Simulation summary

ωB97M-V//r2SCAN+rVV10 gives Mo(C6H6)2 adsorbed on amorphous SiO2 with 4.1 OH per nm² (1.45 nm² cell) (remark: not checked against measurements; a structure isn't fully relaxed; one patch of a glass that a learned potential made; the slab has a lower form) a molecular adsorption energy (negative if bound) of -1.14 eV.
optB88-vdW//r2SCAN+rVV10 gives bis(ethylcyclopentadienyl)ruthenium adsorbed on a full inhibitor layer of iodoethane (bound by EtI → C2H4* + I* + ½ H2; 2.5 per nm²) on pristine Ru(0001) (1.57 nm² supercell) (remark: not checked against measurements) a molecular adsorption energy (negative if bound) of -1.05 eV.
rev-vdW-DF2//r2SCAN+rVV10 gives MoOF4 adsorbed on pristine W(110) (1.13 nm² supercell) (remark: this method missed its lab check on desorption; the adsorbed molecule has a nearly broken bond) a molecular adsorption energy (negative if bound) of -3.56 eV.
optB88-vdW//r2SCAN+rVV10 gives bis(tert-butylimido)bis(dimethylamido)molybdenum adsorbed on a full inhibitor layer of acetylacetone (enol) (bound by Hacac + NH2* → C5H7O2* + NH3; 3.4 per nm²), less one molecule per cell, on amorphous Si3N4 with 4.3 NH2 and 4.3 NH per nm² (1.16 nm² cell) (remark: not checked against measurements; crowded by its periodic images; one patch of a glass that a learned potential made; the slab has a lower form) a molecular adsorption energy (negative if bound) of -1.22 eV.